Calculated properties

Calculations on La2Mn2CGe2 in C2/m, monoclinic with PBEsol yield a calculated energy gap of 0.0 eV.